Computed values

Q: What does r2SCAN+rVV10 give for a Ti monomer on Os(0001)?
A: The shortest adatom–Os bond length at the saddle point of the hop with the lowest activation energy is 2.37 Å, the vertical distance above the clean surface's outermost atom at the saddle of the minimum-barrier hop is 1.89 Å, the Bader charge at the transition state of the lowest-barrier hop is 1.21 e and the abs(m_s) of the adatom from Hirshfeld partitioning, saddle point of the lowest-barrier hop is 0.00 Bohr magnetons.